Relaxed structures from a DFT study of these cases:
- tricarbonyl(trimethylenemethane)ruthenium adsorbed on bare tetragonal W2N(001), of the β-Mo2N type
- the reaction Ru(tmm)(CO)3 → C7H5O3Ru* + H* (by C-H scission, on the surface's metal atoms; Ru(tmm)(CO)3 = tricarbonyl(trimethylenemethane)ruthenium) on bare tetragonal W2N(001), of the β-Mo2N type
- the reaction Ru(tmm)(CO)3 → Ru(tmm)(CO)2* + CO* (Ru(tmm)(CO)3 = tricarbonyl(trimethylenemethane)ruthenium) on bare tetragonal W2N(001), of the β-Mo2N type

They can include metastable forms and reference structures, such as a clean host or a free molecule. Learned potentials proposed many of the starting structures, and made any amorphous part.

A slab (C7H6N32O3RuW64), relaxed in r2SCAN+rVV10 with the first 48 atoms held:
113
Lattice="12.1025 0 0 0 12.1025 0 0 0 27.5" pbc="T T F"
W 3.026 0 6
W 9.077 0 6
W 0 3.026 6
W 6.051 3.026 6
W 3.026 6.051 6
W 9.077 6.051 6
W 0 9.077 6
W 6.051 9.077 6
N 4.538 1.513 6.143
N 10.59 1.513 6.143
N 1.513 4.538 6.143
N 7.564 4.538 6.143
N 4.538 7.564 6.143
N 10.59 7.564 6.143
N 1.513 10.59 6.143
N 7.564 10.59 6.143
W 0 0 6.286
W 6.051 0 6.286
W 3.026 3.026 6.286
W 9.077 3.026 6.286
W 0 6.051 6.286
W 6.051 6.051 6.286
W 3.026 9.077 6.286
W 9.077 9.077 6.286
W 1.513 1.513 7.96
W 7.564 1.513 7.96
W 4.538 4.538 7.96
W 10.59 4.538 7.96
W 1.513 7.564 7.96
W 7.564 7.564 7.96
W 4.538 10.59 7.96
W 10.59 10.59 7.96
N 3.026 0 8.103
N 9.077 0 8.103
N 0 3.026 8.103
N 6.051 3.026 8.103
N 3.026 6.051 8.103
N 9.077 6.051 8.103
N 0 9.077 8.103
N 6.051 9.077 8.103
W 4.538 1.513 8.246
W 10.59 1.513 8.246
W 1.513 4.538 8.246
W 7.564 4.538 8.246
W 4.538 7.564 8.246
W 10.59 7.564 8.246
W 1.513 10.59 8.246
W 7.564 10.59 8.246
N 10.581 10.581 10.032
W 12.06 12.056 10.028
W 6.072 0.006 10.057
N 1.502 1.503 10.08
N 7.578 1.52 10.069
W 3.051 3.051 10.144
N 4.54 4.541 10.083
N 10.583 4.565 10.079
W 0.005 6.072 10.058
W 6.052 6.052 10.119
N 1.519 7.577 10.07
N 7.564 7.564 10.074
N 4.564 10.583 10.08
W 9.059 3.055 10.163
W 3.056 9.058 10.163
W 9.077 9.077 10.155
W 3.036 0.015 10.268
W 0.014 3.037 10.267
W 6.095 3.056 10.344
W 9.059 6.024 10.346
W 3.055 6.095 10.344
W 11.983 9.006 10.319
W 6.023 9.06 10.346
W 9.005 11.983 10.319
W 4.549 1.394 11.954
W 10.695 1.507 12
W 1.395 4.548 11.954
W 7.56 4.538 11.999
W 10.598 7.535 11.976
W 4.537 7.558 11.999
W 7.534 10.597 11.975
W 1.503 10.692 12.004
W 7.659 1.491 12.071
W 1.704 1.706 12.096
W 10.614 4.352 12.103
W 4.553 4.551 12.081
W 7.512 7.515 12.074
W 1.486 7.66 12.072
W 4.351 10.612 12.102
N 12.058 6.074 12.211
W 10.431 10.43 12.181
N 11.957 11.957 12.153
N 6.076 12.058 12.208
N 9.034 3.012 12.404
N 3.126 3.127 12.399
N 6.033 6.033 12.388
N 3.011 9.031 12.405
N 8.955 8.954 12.379
C 2.411 0.038 13.289
C 0.033 2.398 13.303
O 12.051 3.737 13.597
O 3.747 12.052 13.594
Ru 0.637 0.62 14.283
C 10.402 10.447 14.407
H 10.567 9.402 14.69
H 9.366 10.686 14.669
H 0.827 9.902 15.204
H 9.952 0.869 15.274
C 11.285 11.285 15.257
C 10.911 0.499 15.622
C 1.527 1.476 15.62
C 0.496 10.864 15.58
O 2.113 2.034 16.44
H 11.263 0.935 16.548
H 0.964 11.183 16.503

A slab (C7H6N32O3RuW64), relaxed in r2SCAN+rVV10 with the first 48 atoms held:
113
Lattice="12.1025 0 0 0 12.1025 0 0 0 27.5" pbc="T T F"
W 3.026 0 6
W 9.077 0 6
W 0 3.026 6
W 6.051 3.026 6
W 3.026 6.051 6
W 9.077 6.051 6
W 0 9.077 6
W 6.051 9.077 6
N 4.538 1.513 6.143
N 10.59 1.513 6.143
N 1.513 4.538 6.143
N 7.564 4.538 6.143
N 4.538 7.564 6.143
N 10.59 7.564 6.143
N 1.513 10.59 6.143
N 7.564 10.59 6.143
W 0 0 6.286
W 6.051 0 6.286
W 3.026 3.026 6.286
W 9.077 3.026 6.286
W 0 6.051 6.286
W 6.051 6.051 6.286
W 3.026 9.077 6.286
W 9.077 9.077 6.286
W 1.513 1.513 7.96
W 7.564 1.513 7.96
W 4.538 4.538 7.96
W 10.59 4.538 7.96
W 1.513 7.564 7.96
W 7.564 7.564 7.96
W 4.538 10.59 7.96
W 10.59 10.59 7.96
N 3.026 0 8.103
N 9.077 0 8.103
N 0 3.026 8.103
N 6.051 3.026 8.103
N 3.026 6.051 8.103
N 9.077 6.051 8.103
N 0 9.077 8.103
N 6.051 9.077 8.103
W 4.538 1.513 8.246
W 10.59 1.513 8.246
W 1.513 4.538 8.246
W 7.564 4.538 8.246
W 4.538 7.564 8.246
W 10.59 7.564 8.246
W 1.513 10.59 8.246
W 7.564 10.59 8.246
W 3.065 3.035 9.961
W 6.044 6.051 9.992
W 12.087 6.085 9.981
N 1.529 1.527 10.058
N 7.575 1.521 10.08
N 4.558 4.534 10.109
N 10.6 4.56 10.062
N 1.503 7.57 10.08
N 7.538 7.565 10.064
W 9.062 9.072 10.148
N 4.527 10.599 10.082
N 10.589 10.585 10.088
W 6.068 12.089 10.136
W 0.022 0.008 10.172
W 9.082 3.032 10.153
W 3.005 9.052 10.172
W 12.03 2.936 10.301
W 9.072 6.046 10.324
W 3.098 6.099 10.305
W 6.073 9.11 10.333
W 9.068 12.099 10.341
W 6.049 3.044 10.354
W 0.023 9.109 10.371
W 2.966 12.087 10.354
W 4.558 1.485 11.921
W 10.597 7.541 11.928
W 10.552 1.484 11.982
N 3.112 2.918 12.028
W 1.409 4.513 11.968
W 7.566 4.566 11.954
W 4.583 7.546 12.03
W 1.527 10.602 11.999
W 7.559 10.597 11.968
W 7.514 1.522 12.079
W 1.356 1.558 12.138
W 10.507 4.44 12.063
N 6.167 6.069 12.066
N 12.03 6.063 12.073
W 7.696 7.646 12.069
W 4.539 10.64 12.078
W 10.573 10.604 12.087
W 1.606 7.539 12.191
W 4.347 4.697 12.272
N 9.033 2.96 12.391
N 3.05 9.115 12.37
N 9.119 9.142 12.41
N 6.076 12.072 12.385
N 12.069 12.078 12.409
C 1.351 3.517 13.713
C 4.229 6.029 13.785
O 4.795 7.141 14.072
O 1.308 2.344 14.155
C 0.779 8.002 14.244
H 11.783 8.08 14.222
Ru 2.404 5.284 14.373
H 1.154 8.988 14.539
H 11.66 5.602 14.828
C 1.189 6.972 15.211
C 0.475 5.752 15.393
H 3.153 7.791 15.615
C 3.063 4.148 15.705
C 2.467 6.981 15.828
H 0.511 5.265 16.359
O 3.488 3.419 16.486
H 2.57 6.524 16.805

A slab (C7H6N32O3RuW64), relaxed in r2SCAN+rVV10 with the first 48 atoms held:
113
Lattice="12.1025 0 0 0 12.1025 0 0 0 27.5" pbc="T T F"
W 3.026 0 6
W 9.077 0 6
W 0 3.026 6
W 6.051 3.026 6
W 3.026 6.051 6
W 9.077 6.051 6
W 0 9.077 6
W 6.051 9.077 6
N 4.538 1.513 6.143
N 10.59 1.513 6.143
N 1.513 4.538 6.143
N 7.564 4.538 6.143
N 4.538 7.564 6.143
N 10.59 7.564 6.143
N 1.513 10.59 6.143
N 7.564 10.59 6.143
W 0 0 6.286
W 6.051 0 6.286
W 3.026 3.026 6.286
W 9.077 3.026 6.286
W 0 6.051 6.286
W 6.051 6.051 6.286
W 3.026 9.077 6.286
W 9.077 9.077 6.286
W 1.513 1.513 7.96
W 7.564 1.513 7.96
W 4.538 4.538 7.96
W 10.59 4.538 7.96
W 1.513 7.564 7.96
W 7.564 7.564 7.96
W 4.538 10.59 7.96
W 10.59 10.59 7.96
N 3.026 0 8.103
N 9.077 0 8.103
N 0 3.026 8.103
N 6.051 3.026 8.103
N 3.026 6.051 8.103
N 9.077 6.051 8.103
N 0 9.077 8.103
N 6.051 9.077 8.103
W 4.538 1.513 8.246
W 10.59 1.513 8.246
W 1.513 4.538 8.246
W 7.564 4.538 8.246
W 4.538 7.564 8.246
W 10.59 7.564 8.246
W 1.513 10.59 8.246
W 7.564 10.59 8.246
W 3.003 3.041 9.986
N 1.494 7.564 10.047
N 1.489 1.541 10.071
N 7.585 1.493 10.056
W 9.098 3.034 10.086
N 4.513 4.529 10.129
N 10.581 4.556 10.059
W 12.064 6.087 10.116
N 7.55 7.551 10.081
W 3.016 9.056 10.089
W 9.089 9.071 10.114
N 4.53 10.573 10.082
N 10.594 10.585 10.083
W 6.103 12.047 10.143
W 0.017 0.002 10.176
W 6.041 6.019 10.197
W 9.095 0.02 10.342
W 12.054 2.988 10.339
W 6.143 3.114 10.261
W 9.074 6.069 10.343
W 6.024 9.061 10.346
W 12.078 9.064 10.339
W 2.908 12.003 10.265
W 3.026 6.076 10.362
W 4.503 1.539 11.873
W 10.584 1.546 11.994
W 1.511 4.547 11.986
W 7.566 4.459 11.993
W 1.456 7.525 12.048
W 4.488 7.551 11.985
W 10.543 7.599 11.974
W 1.607 10.579 12.012
W 7.57 10.567 11.966
W 1.54 1.302 12.131
W 7.43 1.575 12.091
N 2.961 3.084 12.1
W 10.651 4.57 12.059
W 7.575 7.623 12.082
W 10.586 10.612 12.084
W 4.527 10.784 12.105
W 4.731 4.622 12.233
N 3.04 9.042 12.242
N 9.117 3.025 12.252
N 12.035 6.119 12.327
N 6.18 6.147 12.403
N 9.09 9.111 12.382
N 12.06 12.049 12.416
N 6.114 12.09 12.358
C 3.091 0.657 13.427
C 5.464 2.875 13.392
O 6.769 2.738 13.708
O 3.254 11.411 13.655
H 3.674 6.474 14.1
C 1.658 4.674 14.208
C 4.068 5.44 14.233
Ru 3.823 2.29 14.326
H 1.278 5.685 14.422
H 0.974 3.974 14.699
C 3.006 4.603 14.824
H 4.956 5.491 14.869
C 4.629 1.397 15.683
C 3.248 3.805 15.937
H 2.404 3.335 16.433
O 5.178 0.82 16.518
H 4.133 3.967 16.541

A slab (C7H6N32O3RuW64), relaxed in r2SCAN+rVV10 with the first 48 atoms held:
113
Lattice="12.1025 0 0 0 12.1025 0 0 0 27.5" pbc="T T F"
W 3.026 0 6
W 9.077 0 6
W 0 3.026 6
W 6.051 3.026 6
W 3.026 6.051 6
W 9.077 6.051 6
W 0 9.077 6
W 6.051 9.077 6
N 4.538 1.513 6.143
N 10.59 1.513 6.143
N 1.513 4.538 6.143
N 7.564 4.538 6.143
N 4.538 7.564 6.143
N 10.59 7.564 6.143
N 1.513 10.59 6.143
N 7.564 10.59 6.143
W 0 0 6.286
W 6.051 0 6.286
W 3.026 3.026 6.286
W 9.077 3.026 6.286
W 0 6.051 6.286
W 6.051 6.051 6.286
W 3.026 9.077 6.286
W 9.077 9.077 6.286
W 1.513 1.513 7.96
W 7.564 1.513 7.96
W 4.538 4.538 7.96
W 10.59 4.538 7.96
W 1.513 7.564 7.96
W 7.564 7.564 7.96
W 4.538 10.59 7.96
W 10.59 10.59 7.96
N 3.026 0 8.103
N 9.077 0 8.103
N 0 3.026 8.103
N 6.051 3.026 8.103
N 3.026 6.051 8.103
N 9.077 6.051 8.103
N 0 9.077 8.103
N 6.051 9.077 8.103
W 4.538 1.513 8.246
W 10.59 1.513 8.246
W 1.513 4.538 8.246
W 7.564 4.538 8.246
W 4.538 7.564 8.246
W 10.59 7.564 8.246
W 1.513 10.59 8.246
W 7.564 10.59 8.246
W 9.088 3.035 9.903
N 1.531 1.49 10.066
N 7.585 1.515 10.134
W 3.002 3.002 10.054
N 4.522 4.54 10.079
N 10.609 4.504 10.074
N 1.504 7.56 10.078
N 7.57 7.575 10.089
W 3.015 9.081 10.105
W 9.095 9.095 10.083
N 4.542 10.594 10.082
N 10.621 10.591 10.055
W 0.04 12.08 10.144
W 6.064 0.022 10.208
W 5.997 6.102 10.166
W 12.086 6.05 10.179
W 5.964 2.915 10.267
W 0.041 3.038 10.33
W 3.019 6.04 10.344
W 9.186 6.142 10.255
W 0.033 9.097 10.338
W 6.063 9.085 10.342
W 9.056 12.041 10.336
W 3.002 12.061 10.351
W 10.507 1.5 11.92
W 4.558 1.627 12.01
N 9.13 3.024 11.95
W 1.505 4.484 11.982
W 7.6 4.519 11.953
W 4.517 7.596 11.986
W 10.471 7.551 12.017
W 1.548 10.546 11.99
W 7.592 10.575 11.979
W 1.398 1.464 12.078
W 4.703 4.527 12.095
W 10.601 4.731 12.127
W 7.591 7.387 12.11
W 1.52 7.536 12.08
W 4.578 10.59 12.088
W 10.634 10.626 12.057
W 7.469 1.491 12.212
N 2.974 3.025 12.185
N 9.051 9.111 12.243
N 0.056 6.111 12.418
N 6.001 6.1 12.394
N 3.03 9.084 12.355
N 0.009 12.05 12.389
N 6.015 12.048 12.454
C 6.59 3.132 13.368
C 9.059 5.38 13.392
O 5.23 3.138 13.589
O 8.957 6.769 13.59
H 10.03 0.985 13.935
C 8.922 1.125 14.106
H 8.583 0.105 14.331
Ru 8.108 3.831 14.479
H 10.795 2.848 15.166
C 8.815 1.978 15.33
H 6.721 1.519 15.603
C 7.32 5.042 15.563
C 9.833 2.914 15.662
C 7.543 2.15 15.915
O 6.791 5.813 16.242
H 9.83 3.365 16.646
H 7.468 2.582 16.905

A slab (C7H6N32O3RuW64), relaxed in r2SCAN+rVV10 with the first 48 atoms held:
113
Lattice="12.1025 0 0 0 12.1025 0 0 0 27.5" pbc="T T F"
W 3.026 0 6
W 9.077 0 6
W 0 3.026 6
W 6.051 3.026 6
W 3.026 6.051 6
W 9.077 6.051 6
W 0 9.077 6
W 6.051 9.077 6
N 4.538 1.513 6.143
N 10.59 1.513 6.143
N 1.513 4.538 6.143
N 7.564 4.538 6.143
N 4.538 7.564 6.143
N 10.59 7.564 6.143
N 1.513 10.59 6.143
N 7.564 10.59 6.143
W 0 0 6.286
W 6.051 0 6.286
W 3.026 3.026 6.286
W 9.077 3.026 6.286
W 0 6.051 6.286
W 6.051 6.051 6.286
W 3.026 9.077 6.286
W 9.077 9.077 6.286
W 1.513 1.513 7.96
W 7.564 1.513 7.96
W 4.538 4.538 7.96
W 10.59 4.538 7.96
W 1.513 7.564 7.96
W 7.564 7.564 7.96
W 4.538 10.59 7.96
W 10.59 10.59 7.96
N 3.026 0 8.103
N 9.077 0 8.103
N 0 3.026 8.103
N 6.051 3.026 8.103
N 3.026 6.051 8.103
N 9.077 6.051 8.103
N 0 9.077 8.103
N 6.051 9.077 8.103
W 4.538 1.513 8.246
W 10.59 1.513 8.246
W 1.513 4.538 8.246
W 7.564 4.538 8.246
W 4.538 7.564 8.246
W 10.59 7.564 8.246
W 1.513 10.59 8.246
W 7.564 10.59 8.246
W 6.061 0.009 9.955
W 3.009 3.038 9.991
N 4.516 4.536 10.049
N 1.528 1.523 10.073
N 7.543 1.5 10.097
N 10.579 4.524 10.085
W 12.092 6.054 10.134
N 1.517 7.581 10.08
N 7.559 7.553 10.085
W 9.088 9.053 10.132
N 4.567 10.601 10.059
N 10.603 10.598 10.069
W 0.02 0.03 10.163
W 9.036 3.005 10.185
W 6.038 6.024 10.151
W 3.058 9.107 10.173
W 9.112 0.006 10.338
W 0.01 3.028 10.341
W 6.124 3.09 10.326
W 9.067 6.031 10.348
W 3.013 6.081 10.343
W 12.091 9.062 10.327
W 3.028 12.076 10.341
W 6.023 9.076 10.352
W 1.501 4.519 11.939
W 7.592 10.577 11.897
W 10.604 1.497 11.973
W 7.556 4.526 12.016
W 10.589 7.544 11.965
W 4.537 7.583 11.973
W 1.478 10.57 11.966
N 6.158 12.007 12.004
W 1.49 1.426 12.083
W 4.549 1.521 12.142
N 2.958 3.061 12.094
W 4.673 4.57 12.125
W 10.647 4.56 12.084
W 1.494 7.556 12.077
W 7.587 7.621 12.084
W 10.599 10.539 12.064
W 4.395 10.602 12.14
W 7.688 1.583 12.19
N 6.105 6.126 12.35
N 9.153 3.107 12.385
N 0.006 6.077 12.381
N 2.976 9.039 12.406
N 9.123 9.057 12.382
N 12.071 12.063 12.396
C 4.584 0.395 13.874
C 5.055 3.505 13.92
C 8.522 0.725 14.116
O 4.414 11.276 14.14
H 8.656 11.737 14.066
O 4.324 4.497 14.191
H 9.544 1.131 14.279
Ru 5.697 1.863 14.706
C 7.69 1.049 15.299
H 8.194 3.152 15.336
H 6.728 11.225 15.352
C 6.772 0.113 15.792
C 7.562 2.391 15.781
C 4.67 2.134 16.233
H 6.39 0.199 16.8
H 7.338 2.539 16.83
O 3.988 2.322 17.139

A slab (C7H6N32O3RuW64), relaxed in r2SCAN+rVV10 with the first 48 atoms held:
113
Lattice="12.1025 0 0 0 12.1025 0 0 0 27.5" pbc="T T F"
W 3.026 0 6
W 9.077 0 6
W 0 3.026 6
W 6.051 3.026 6
W 3.026 6.051 6
W 9.077 6.051 6
W 0 9.077 6
W 6.051 9.077 6
N 4.538 1.513 6.143
N 10.59 1.513 6.143
N 1.513 4.538 6.143
N 7.564 4.538 6.143
N 4.538 7.564 6.143
N 10.59 7.564 6.143
N 1.513 10.59 6.143
N 7.564 10.59 6.143
W 0 0 6.286
W 6.051 0 6.286
W 3.026 3.026 6.286
W 9.077 3.026 6.286
W 0 6.051 6.286
W 6.051 6.051 6.286
W 3.026 9.077 6.286
W 9.077 9.077 6.286
W 1.513 1.513 7.96
W 7.564 1.513 7.96
W 4.538 4.538 7.96
W 10.59 4.538 7.96
W 1.513 7.564 7.96
W 7.564 7.564 7.96
W 4.538 10.59 7.96
W 10.59 10.59 7.96
N 3.026 0 8.103
N 9.077 0 8.103
N 0 3.026 8.103
N 6.051 3.026 8.103
N 3.026 6.051 8.103
N 9.077 6.051 8.103
N 0 9.077 8.103
N 6.051 9.077 8.103
W 4.538 1.513 8.246
W 10.59 1.513 8.246
W 1.513 4.538 8.246
W 7.564 4.538 8.246
W 4.538 7.564 8.246
W 10.59 7.564 8.246
W 1.513 10.59 8.246
W 7.564 10.59 8.246
W 6.048 0.011 9.873
W 6.089 6.087 9.991
W 0.009 0.004 10.132
N 1.525 1.52 10.09
N 7.556 1.493 10.13
N 10.588 4.532 10.079
N 4.561 4.57 10.09
W 12.093 6.05 10.102
N 1.522 7.577 10.075
N 7.571 7.574 10.056
W 9.097 9.042 10.136
W 3.027 9.096 10.148
N 4.565 10.624 10.057
N 10.594 10.58 10.062
W 3.026 3.026 10.15
W 9.06 3.007 10.194
W 9.153 0.047 10.34
W 6.145 3.116 10.284
W 3.009 6.025 10.34
W 9.113 6.086 10.328
W 0 9.073 10.331
W 5.994 9.071 10.341
W 2.971 12.023 10.335
W 12.097 3.015 10.355
W 4.576 7.547 11.949
W 7.609 10.643 11.908
N 6.089 12.004 11.893
W 10.606 1.482 12.004
W 1.465 4.563 11.984
W 7.418 4.591 11.997
W 10.618 7.536 11.977
W 1.469 10.593 11.979
W 1.528 1.489 12.094
W 4.428 4.342 12.094
W 10.551 4.527 12.081
N 6.053 6.149 12.099
W 1.504 7.519 12.072
W 7.633 7.679 12.056
W 4.34 10.48 12.128
W 10.588 10.59 12.057
W 7.553 1.677 12.223
W 4.623 1.345 12.277
N 2.894 3.007 12.392
N 9.14 3.051 12.429
N 12.073 6.031 12.363
N 2.917 8.99 12.392
N 9.162 9.086 12.357
N 0 12.086 12.385
C 6.036 2.733 13.329
O 5.941 4.076 13.546
C 4.578 0.119 13.899
O 7.765 11.031 14.046
C 7.329 0.072 14.123
O 4.398 10.987 14.148
Ru 6.07 1.319 14.701
H 4.668 3.492 15.908
C 4.668 2.424 16.094
H 3.704 1.942 16.195
H 7.082 3.514 16.198
C 7.058 2.447 16.385
C 5.81 1.832 16.713
H 7.978 1.99 16.728
C 5.811 0.406 16.754
H 4.873 11.98 16.864
H 6.7 11.992 17.092

A slab (C7H6N32O3RuW64), relaxed in r2SCAN+rVV10 with the first 48 atoms held:
113
Lattice="12.1025 0 0 0 12.1025 0 0 0 27.5" pbc="T T F"
W 3.026 0 6
W 9.077 0 6
W 0 3.026 6
W 6.051 3.026 6
W 3.026 6.051 6
W 9.077 6.051 6
W 0 9.077 6
W 6.051 9.077 6
N 4.538 1.513 6.143
N 10.59 1.513 6.143
N 1.513 4.538 6.143
N 7.564 4.538 6.143
N 4.538 7.564 6.143
N 10.59 7.564 6.143
N 1.513 10.59 6.143
N 7.564 10.59 6.143
W 0 0 6.286
W 6.051 0 6.286
W 3.026 3.026 6.286
W 9.077 3.026 6.286
W 0 6.051 6.286
W 6.051 6.051 6.286
W 3.026 9.077 6.286
W 9.077 9.077 6.286
W 1.513 1.513 7.96
W 7.564 1.513 7.96
W 4.538 4.538 7.96
W 10.59 4.538 7.96
W 1.513 7.564 7.96
W 7.564 7.564 7.96
W 4.538 10.59 7.96
W 10.59 10.59 7.96
N 3.026 0 8.103
N 9.077 0 8.103
N 0 3.026 8.103
N 6.051 3.026 8.103
N 3.026 6.051 8.103
N 9.077 6.051 8.103
N 0 9.077 8.103
N 6.051 9.077 8.103
W 4.538 1.513 8.246
W 10.59 1.513 8.246
W 1.513 4.538 8.246
W 7.564 4.538 8.246
W 4.538 7.564 8.246
W 10.59 7.564 8.246
W 1.513 10.59 8.246
W 7.564 10.59 8.246
W 6.073 0.009 9.996
N 7.554 1.499 10.038
W 3.045 3.053 10.016
N 4.536 4.549 10.044
N 1.532 1.547 10.086
W 9.035 3.015 10.131
N 10.556 4.526 10.066
W 6.032 6.037 10.149
W 12.1 6.043 10.131
N 1.52 7.559 10.076
N 7.554 7.564 10.08
W 9.089 9.059 10.122
N 4.549 10.604 10.06
N 10.593 10.591 10.074
W 0.002 12.061 10.106
W 3.053 9.092 10.159
W 9.068 0.017 10.33
W 0.012 3.029 10.328
W 6.082 3.076 10.299
W 9.142 6.119 10.328
W 12.075 9.044 10.329
W 6.011 9.088 10.347
W 2.967 12.057 10.319
W 3.031 6.036 10.372
W 10.599 1.509 11.943
W 1.487 10.526 11.946
W 7.581 10.602 11.931
W 4.528 1.448 12.005
W 1.577 4.524 12.037
W 4.556 7.593 11.971
W 10.592 7.567 11.984
W 1.275 1.323 12.106
W 7.53 1.672 12.111
W 7.56 4.522 12.096
W 10.679 4.606 12.059
W 1.49 7.58 12.069
W 7.571 7.654 12.076
W 4.388 10.63 12.148
W 10.51 10.587 12.067
N 6.16 12.076 12.092
N 3.143 3.085 12.153
W 4.702 4.642 12.178
N 9.276 3.034 12.272
N 0.021 6.11 12.354
N 6.127 6.184 12.372
N 2.998 9.047 12.393
N 9.092 9.065 12.387
N 12.016 11.957 12.381
C 7.189 3.364 13.634
C 4.096 0.391 13.723
Ru 2.736 1.769 14.012
O 4.332 11.301 14.13
C 1.822 4.871 14.24
O 7.192 2.32 14.262
H 1.953 5.965 14.267
C 4.32 4.725 14.375
H 4.35 5.806 14.58
C 3.002 4.236 14.822
H 0.9 4.611 14.766
H 5.128 4.262 14.948
C 1.72 0.62 15.04
O 1.121 11.934 15.639
C 2.867 3.211 15.756
H 3.75 2.858 16.28
H 1.924 3.099 16.278

A slab (C7H6N32O3RuW64, net moment 0.5 μB), relaxed in r2SCAN+rVV10 with the first 48 atoms held:
113
Lattice="12.1025 0 0 0 12.1025 0 0 0 27.5" pbc="T T F"
W 3.026 0 6
W 9.077 0 6
W 0 3.026 6
W 6.051 3.026 6
W 3.026 6.051 6
W 9.077 6.051 6
W 0 9.077 6
W 6.051 9.077 6
N 4.538 1.513 6.143
N 10.59 1.513 6.143
N 1.513 4.538 6.143
N 7.564 4.538 6.143
N 4.538 7.564 6.143
N 10.59 7.564 6.143
N 1.513 10.59 6.143
N 7.564 10.59 6.143
W 0 0 6.286
W 6.051 0 6.286
W 3.026 3.026 6.286
W 9.077 3.026 6.286
W 0 6.051 6.286
W 6.051 6.051 6.286
W 3.026 9.077 6.286
W 9.077 9.077 6.286
W 1.513 1.513 7.96
W 7.564 1.513 7.96
W 4.538 4.538 7.96
W 10.59 4.538 7.96
W 1.513 7.564 7.96
W 7.564 7.564 7.96
W 4.538 10.59 7.96
W 10.59 10.59 7.96
N 3.026 0 8.103
N 9.077 0 8.103
N 0 3.026 8.103
N 6.051 3.026 8.103
N 3.026 6.051 8.103
N 9.077 6.051 8.103
N 0 9.077 8.103
N 6.051 9.077 8.103
W 4.538 1.513 8.246
W 10.59 1.513 8.246
W 1.513 4.538 8.246
W 7.564 4.538 8.246
W 4.538 7.564 8.246
W 10.59 7.564 8.246
W 1.513 10.59 8.246
W 7.564 10.59 8.246
W 2.989 3.03 9.993
N 1.522 7.593 10.043
N 1.486 1.528 10.072
N 7.584 1.48 10.057
W 9.094 3.012 10.109
N 4.509 4.526 10.133
N 10.603 4.555 10.056
W 12.087 6.09 10.097
N 7.546 7.554 10.066
W 3.033 9.07 10.051
W 9.091 9.084 10.097
N 4.536 10.566 10.078
N 10.596 10.58 10.074
W 6.073 12.048 10.138
W 0.017 0.006 10.171
W 6.035 6.046 10.171
W 9.102 0.016 10.341
W 12.037 2.963 10.326
W 6.144 3.112 10.255
W 3.062 6.103 10.33
W 9.082 6.055 10.316
W 0.002 9.058 10.348
W 2.911 12 10.279
W 6.058 9.082 10.356
W 4.507 1.584 11.879
W 1.514 4.603 11.95
W 10.6 1.53 11.989
W 7.592 4.479 11.964
W 10.592 4.499 12.048
W 10.525 7.603 11.959
W 1.587 10.549 12.011
W 7.554 10.59 12.015
W 1.555 1.305 12.137
W 7.455 1.637 12.09
N 2.948 3.124 12.11
W 1.45 7.333 12.102
W 4.398 7.465 12.086
W 7.663 7.596 12.057
W 10.635 10.572 12.067
W 4.54 10.84 12.117
W 4.749 4.656 12.196
N 3.01 9.033 12.2
N 6.097 0.075 12.321
N 9.112 2.987 12.314
N 6.284 6.128 12.326
N 11.905 6.06 12.259
N 9.108 9.137 12.336
N 12.074 12.053 12.413
C 3.141 0.741 13.436
C 5.458 2.955 13.412
O 6.758 2.778 13.709
H 7.498 10.569 13.745
O 3.356 11.493 13.67
C 4.231 6.164 13.849
C 1.812 5.673 13.911
H 1.632 6.819 14.024
Ru 3.794 2.488 14.302
C 3.161 5.411 14.396
H 5.15 6.061 14.438
H 1.015 5.279 14.546
C 3.327 4.362 15.399
C 4.495 1.749 15.806
H 2.442 4.202 16.014
H 4.213 4.512 16.015
O 4.998 1.271 16.727
